a-InGaZnO$_4$ (cooling rate 3 K/ps), In atom (with a share of the trapped electrons; neighbours O at 2.12, 2.22, 2.27 and 2.28 Å; nearest metal In at 2.82 Å; 4.11 Å from the defect) at interstitial H (charge -1; as a hydroxyl; nearest metals In at 2.3 Å, Ga at 2.5 Å, In at 2.5 Å, Ga at 2.8 Å and Zn at 3.0 Å) by DFT-r2SCAN (remark: a learned potential made the glass; metals trap two of the electrons, and in HSE06 such forms are almost never as stable as charge +1) -> number of s electrons gained within the atom's sphere on introducing the defect 0.15
a-In–Ga–Zn–O with cation ratio In:Ga:Zn = 2:3:1, In atom (with a share of the trapped electrons; neighbours O at 2.07, 2.14, 2.16 and 2.21 Å; nearest metal Ga at 2.68 Å; 2.1 Å from the defect) at an O vacancy holding one H (charge -1; as H on metal; the missing O was bonded to 1 In and 2 Ga; nearest metals Ga at 1.8 Å, Ga at 1.8 Å, In at 2.1 Å, Ga at 3.6 Å and Ga at 3.6 Å) by DFT-r2SCAN (remark: a learned potential made the glass; it may ionize in a larger cell; metals trap two of the electrons, and in HSE06 such forms are almost never as stable as charge +1) -> number of s electrons gained within the atom's sphere on introducing the defect 0.09
amorphous InGaO_x (In/Ga = 1/2), Ga atom (with a share of the trapped electrons; neighbours O at 1.88, 1.97, 1.98 and 1.99 Å; nearest metal Ga at 2.72 Å; 1.74 Å from the defect) at an O vacancy (charge 0; the missing O was bonded to 1 In and 2 Ga; nearest metals Ga at 1.6 Å, Ga at 1.7 Å, In at 2.2 Å, In at 3.3 Å and Ga at 3.5 Å) by DFT-r2SCAN (remark: a learned potential made the glass) -> number of s electrons gained within the atom's sphere on introducing the defect 0.05
a-In–Ga–Zn–O with cation ratio In:Ga:Zn = 1:3:6, Zn atom (with a share of the trapped electrons; neighbours O at 1.94, 2.02 and 2.49 Å; nearest metal Zn at 2.49 Å; 4.71 Å from the defect) at an O vacancy holding one H (charge -1; as H on metal; the missing O was bonded to 1 In and 2 Zn; nearest metals Zn at 1.8 Å, In at 2.1 Å, Zn at 2.8 Å, Zn at 2.8 Å and Zn at 3.0 Å) by DFT-r2SCAN (remark: a learned potential made the glass; it may ionize in a larger cell; metals trap two of the electrons, and in HSE06 such forms are almost never as stable as charge +1) -> number of s electrons gained within the atom's sphere on introducing the defect 0.10